| crystal | system | functional | remark | reactive adsorption energy from the gas (negative if exothermic) [eV] |
|---|---|---|---|---|
| F₂ on the 2×1 Ge(100) surface, each dimer half OH- and half H-terminated, with the OH ends all on one side of the row | coverage 0.78 per nm², reacted: split into 2 × F (on Ge), 1 F-F bond opened | rev-vdW-DF2//r²SCAN+rVV10 | not checked against measurements | -6.13 |
| GaEt3 adsorbed on fluorinated rutile TiO2(110), with 5.2 terminal F and 5.2 bridging F per nm² | coverage 0.87 per nm², reacted: split into GaC4H10 (on F) and C2H5 (on F), 1 Ga-C bond opened | rev-vdW-DF2//r²SCAN+rVV10 | not checked against measurements; a self-trapped state could be lower; the gap nearly closes, so it's sensitive to the cell and method; depends on the slab's thickness; the surface is metastable, as it has a lower form | -1.95 |
| InMe3 adsorbed on bare tetragonal SrTiO3(001), TiO2-ended | coverage 0.83 per nm², reacted: split into InCH3 (on O) and 2 × CH3 (on Ti), 2 In-C bonds opened | HSE06-D3//r²SCAN+rVV10 | not checked against measurements; the real surface's reconstruction is left out | -2.05 |
| CO on GaN(101̄0) where each outermost Ga holds one OH and each outermost N holds one H | coverage 1.01 per nm², reacted: CHO2 (with OH from the surface, on Ga) | ωB97M-V//r²SCAN+rVV10 | not checked against measurements; other products may be lower | 0.06 |